Calculated properties

ordered W0.5Mo0.5S2, free-standing 2D crystal by hybrid DFT (HSE06) (remark: doubtful: the k-points may have missed a band edge, or a crossing of bands) -> calculated smallest direct gap 0.278 eV